Task: estimate the r2SCAN meta-GGA result for V_O near the SiO2/Si0.5Ge0.5(001) interface, Si0.5Ge0.5 strained to Si (2.0 Å into the amorphous SiO2 from interface 1, total charge 0, reaction: Si-Si + HF → Si-F + H-Si) (remark: one path at one site in one model; an end point may not be fully relaxed; the path dips below its end; the products have a lower arrangement; not checked against measurements).
Answer: energy change from the isolated neutral site and gaseous HF to the final state -0.83 eV